crystal	symmetry	functional	remark	ScMn₂Si₂–ScRu₂Si₂ mixing energy (I4/mmm endmembers as reference) [meV atom⁻¹]
Sc2Mn3RuSi4	C222	DFT-LDA	doubtful: it includes the strain energy of another functional's geometry	42.04